Computed values

Compound	Symmetry	Functional	Result	measured
Cs2N2O5	Ima2	r²SCAN	volume 19.2 Å³/atom	-
V3Mg4NaO12	I-42d	r2SCAN+U	shear modulus 58 GPa; Young's modulus 149 GPa	-
As2TeSe2	C2/m	G₀W₀@r2SCAN	theoretical band gap by G0W0 0.76 eV	As2TeSe2 (amorphous): optical gap 1.01 eV (optical absorption edge)
GaCd2CuS4	Cm	HSE06	formation energy -0.69 eV/atom	-